DFT results

## a-In–Ga–Zn–O with cation ratio In:Ga:Zn = 5:1:3, Zn atom (bonded to 4 O; 2.43 Å from the defect) at an O vacancy (charge +2; the missing O was bonded to 2 In and 2 Zn; nearest metals In at 2.1 Å, Zn at 2.4 Å, In at 2.6 Å, Zn at 2.8 Å and Zn at 2.8 Å)
r²SCAN results
remark: not checked against measurements; a learned potential made the glass; includes a lasting rearrangement of the glass; without the cell's charged background, about 0.2 eV higher per unit of positive charge; with the core hole its sign may differ
Zn 1s binding energy shift in the initial-state approximation, relative to the Zn mean in the pristine film: -0.16 eV
ΔEB(Zn 1s, initial state) with respect to the same site in the defect-free cell: 0.10 eV

## a-In–Ga–Zn–O with cation ratio In:Ga:Zn = 5:1:6, Zn atom (bonded to 4 O; 2.90 Å from the defect) (the lower in shift of 2 such) at interstitial H (charge -1; as H on metal; nearest metals Zn at 1.7 Å, Zn at 1.8 Å, Zn at 2.9 Å, Zn at 2.9 Å and In at 3.1 Å)
r²SCAN results
remark: not checked against measurements; a learned potential made the glass; usually not the lowest form at this charge; without the cell's charged background, about 0.2 eV higher per unit of positive charge; with the core hole its sign may differ
Zn 1s binding energy shift in the initial-state approximation, relative to the Zn mean in the pristine film: -0.14 eV
ΔEB(Zn 1s, initial state) with respect to the same site in the defect-free cell: 0.09 eV

## amorphous InZnO_x (In/Zn = 1/3), Zn atom (neighbours O at 1.96, 2.08, 2.09 and 2.22 Å; H at 1.88 Å; nearest metal Zn at 2.96 Å; 1.88 Å from the defect) at an O vacancy holding one H (charge +1; as H on metal; the missing O was bonded to 4 Zn; nearest metals Zn at 1.9 Å, Zn at 2.0 Å, Zn at 2.0 Å, Zn at 3.0 Å and Zn at 3.5 Å)
r²SCAN results
remark: not checked against measurements; a learned potential made the glass; without the cell's charged background, about 0.2 eV higher per unit of positive charge; with the core hole its sign may differ
Zn 1s binding energy shift in the initial-state approximation, relative to the Zn mean in the pristine film: 0.38 eV
ΔEB(Zn 1s, initial state) with respect to the same site in the defect-free cell: 0.69 eV

## amorphous In-Ga-Zn oxide (In:Ga:Zn = 1:3:2), Zn atom (bonded to 4 O; 2.97 Å from the defect) at an O vacancy (charge +2; the missing O was bonded to 1 In, 2 Ga and 1 Zn; nearest metals In at 2.0 Å, Ga at 2.3 Å, Zn at 2.4 Å, Ga at 2.4 Å and In at 2.7 Å)
r²SCAN results
remark: not checked against measurements; a learned potential made the glass; includes a lasting rearrangement of the glass; without the cell's charged background, about 0.2 eV higher per unit of positive charge; with the core hole its sign may differ
Zn 1s binding energy shift in the initial-state approximation, relative to the Zn mean in the pristine film: 0.08 eV
ΔEB(Zn 1s, initial state) with respect to the same site in the defect-free cell: -0.10 eV

## amorphous In-Zn oxide (In:Zn = 1:5), Zn atom (bonded to 3 O; to 4 O without the defect; 3.11 Å from the defect) at an O vacancy holding one H (charge +1; as H on metal; the missing O was bonded to 1 In and 3 Zn; nearest metals In at 2.0 Å, Zn at 2.1 Å, Zn at 2.3 Å, Zn at 3.1 Å and Zn at 3.2 Å)
r²SCAN results
remark: not checked against measurements; a learned potential made the glass; without the cell's charged background, about 0.2 eV higher per unit of positive charge; with the core hole its sign may differ
Zn 1s binding energy shift in the initial-state approximation, relative to the Zn mean in the pristine film: 0.59 eV
ΔEB(Zn 1s, initial state) with respect to the same site in the defect-free cell: 0.53 eV

## a-In–Ga–Zn–O with cation ratio In:Ga:Zn = 3:1:2, Zn atom (bonded to 4 O; 3.25 Å from the defect) at an O vacancy (charge 0; the missing O was bonded to 3 In and 1 Ga; nearest metals In at 1.9 Å, In at 2.1 Å, In at 2.3 Å, Ga at 2.9 Å and Zn at 3.3 Å)
r²SCAN results
remark: not checked against measurements; a learned potential made the glass; with the core hole its sign may differ
Zn 1s binding energy shift in the initial-state approximation, relative to the Zn mean in the pristine film: -0.32 eV
ΔEB(Zn 1s, initial state) with respect to the same site in the defect-free cell: -0.24 eV

## amorphous Ga-Zn oxide (Ga:Zn = 1:1), Zn atom (neighbours O at 1.88, 1.93, 1.99 and 2.07 Å; nearest metal Zn at 2.63 Å), defect-free, quenched sample 3
r²SCAN results
remark: not checked against measurements; a learned potential made the glass
Zn 1s binding energy shift in the initial-state approximation, relative to the Zn mean in the pristine film: 0.03 eV

## amorphous InZnO_x (In/Zn = 1/2), Zn atom (bonded to 4 O; 3.43 Å from the defect) at interstitial H (charge -1; as H on metal; nearest metals Zn at 1.9 Å, In at 1.9 Å, Zn at 1.9 Å, Zn at 3.2 Å and Zn at 3.2 Å)
r²SCAN results
remark: not checked against measurements; a learned potential made the glass; usually not the lowest form at this charge; includes a lasting rearrangement of the glass; without the cell's charged background, about 0.2 eV higher per unit of positive charge; with the core hole its sign may differ
Zn 1s binding energy shift in the initial-state approximation, relative to the Zn mean in the pristine film: -0.17 eV
ΔEB(Zn 1s, initial state) with respect to the same site in the defect-free cell: -0.07 eV

## amorphous In-Zn oxide (In:Zn = 1:1), Zn atom (bonded to 4 O; 3.75 Å from the defect) at interstitial H (charge -1; as H on metal; nearest metals Zn at 1.7 Å, Zn at 1.8 Å, Zn at 2.8 Å, Zn at 3.1 Å and In at 3.5 Å)
r²SCAN results
remark: not checked against measurements; a learned potential made the glass; usually not the lowest form at this charge; without the cell's charged background, about 0.2 eV higher per unit of positive charge; with the core hole its sign may differ
Zn 1s binding energy shift in the initial-state approximation, relative to the Zn mean in the pristine film: -0.07 eV
ΔEB(Zn 1s, initial state) with respect to the same site in the defect-free cell: 0.04 eV

## amorphous GaZnO_x (Ga/Zn = 1/5), Zn atom (bonded to 4 O; 3.91 Å from the defect) (the lower in shift of 2 such) at an O vacancy holding two H (charge +2; as one H on metal and a hydroxyl; the missing O was bonded to 4 Zn; nearest metals Zn at 1.9 Å, Zn at 2.0 Å, Zn at 2.4 Å, Zn at 2.7 Å and Zn at 3.5 Å)
r²SCAN results
remark: not checked against measurements; a learned potential made the glass; without the cell's charged background, about 0.2 eV higher per unit of positive charge; with the core hole its sign may differ
Zn 1s binding energy shift in the initial-state approximation, relative to the Zn mean in the pristine film: -0.11 eV
ΔEB(Zn 1s, initial state) with respect to the same site in the defect-free cell: 0.19 eV

## a-In–Ga–Zn–O with cation ratio In:Ga:Zn = 2:1:3, Zn atom (bonded to 4 O; 3.68 Å from the defect) at an O vacancy holding one H (charge +1; as H on metal; the missing O was bonded to 4 In; nearest metals In at 2.1 Å, In at 2.2 Å, In at 2.4 Å, In at 2.7 Å and Zn at 3.0 Å)
r²SCAN results
remark: not checked against measurements; a learned potential made the glass; without the cell's charged background, about 0.2 eV higher per unit of positive charge; with the core hole its sign may differ
Zn 1s binding energy shift in the initial-state approximation, relative to the Zn mean in the pristine film: -0.19 eV
ΔEB(Zn 1s, initial state) with respect to the same site in the defect-free cell: 0.08 eV

## amorphous In-Ga-Zn oxide (In:Ga:Zn = 1:3:6), Zn atom (bonded to 4 O; 3.96 Å from the defect) at interstitial H (charge -1; as H on metal; nearest metals Zn at 1.6 Å, Zn at 1.8 Å, Ga at 2.5 Å, Zn at 3.1 Å and Zn at 3.3 Å)
r²SCAN results
remark: not checked against measurements; a learned potential made the glass; usually not the lowest form at this charge; without the cell's charged background, about 0.2 eV higher per unit of positive charge; with the core hole its sign may differ
Zn 1s binding energy shift in the initial-state approximation, relative to the Zn mean in the pristine film: -0.13 eV
ΔEB(Zn 1s, initial state) with respect to the same site in the defect-free cell: -0.01 eV

## a-In–Ga–Zn–O with cation ratio In:Ga:Zn = 1:4:1, Zn atom (bonded to 4 O; to 5 O without the defect; 1.99 Å from the defect) at an O vacancy (charge +2; the missing O was bonded to 2 Ga and 1 Zn; nearest metals Zn at 2.0 Å, Ga at 2.3 Å, Ga at 2.6 Å, In at 3.0 Å and Ga at 3.7 Å)
r²SCAN results
remark: not checked against measurements; a learned potential made the glass; includes a lasting rearrangement of the glass; without the cell's charged background, about 0.2 eV higher per unit of positive charge; with the core hole its sign may differ
Zn 1s binding energy shift in the initial-state approximation, relative to the Zn mean in the pristine film: -0.05 eV
ΔEB(Zn 1s, initial state) with respect to the same site in the defect-free cell: -0.12 eV

## a-In–Ga–Zn–O with cation ratio In:Ga:Zn = 1:1:2, Zn atom (bonded to 4 O; 2.02 Å from the defect) at an O vacancy (charge +2; the missing O was bonded to 1 In and 2 Zn; nearest metals Zn at 2.0 Å, Zn at 2.4 Å, In at 2.7 Å, Ga at 3.1 Å and Ga at 3.5 Å)
r²SCAN results
remark: not checked against measurements; a learned potential made the glass; without the cell's charged background, about 0.2 eV higher per unit of positive charge; with the core hole its sign may differ
Zn 1s binding energy shift in the initial-state approximation, relative to the Zn mean in the pristine film: 0.45 eV
ΔEB(Zn 1s, initial state) with respect to the same site in the defect-free cell: 0.39 eV

## a-In–Ga–Zn–O with cation ratio In:Ga:Zn = 2:1:2, Zn atom (bonded to 4 O; 3.29 Å from the defect) at two interstitial H from a split H2 (charge 0; as one H on metal and a hydroxyl; the metals nearest to either H are Zn at 1.6 Å, In at 2.7 Å, In at 2.8 Å, Zn at 2.8 Å and In at 3.1 Å)
r²SCAN results
remark: not checked against measurements; a learned potential made the glass; with the core hole its sign may differ
Zn 1s binding energy shift in the initial-state approximation, relative to the Zn mean in the pristine film: -0.02 eV
ΔEB(Zn 1s, initial state) with respect to the same site in the defect-free cell: -0.09 eV

## a-In–Ga–Zn–O with cation ratio In:Ga:Zn = 1:2:1, Zn atom (bonded to 4 O; to 5 O without the defect; 2.98 Å from the defect) at interstitial H (charge -1; as a hydroxyl; nearest metals Ga at 2.3 Å, Ga at 2.3 Å, Zn at 2.8 Å, Zn at 3.0 Å and In at 3.0 Å)
r²SCAN results
remark: not checked against measurements; a learned potential made the glass; metals trap two of the electrons, and in HSE06 such forms are almost never as stable as charge +1; includes a lasting rearrangement of the glass; without the cell's charged background, about 0.2 eV higher per unit of positive charge; with the core hole its sign may differ
Zn 1s binding energy shift in the initial-state approximation, relative to the Zn mean in the pristine film: 0.08 eV
ΔEB(Zn 1s, initial state) with respect to the same site in the defect-free cell: 0.22 eV